Calculated properties

According to r2SCAN+rVV10, the band of the bend of SiH bonded to three Si (2 modes per cell) at the reacting site after the step SiHCl3(g) → SiCl3* + H* (at the two atoms of one dimer (bare Si and bare Si)) on bare silicon (001) surface with a 2×1 reconstruction (simulation cell of 2.4 nm²) (remark: the product may have lower forms) has a harmonic wavenumber of the band's lowest mode of 612 cm-1 and a harmonic wavenumber of the band's highest mode of 617 cm-1.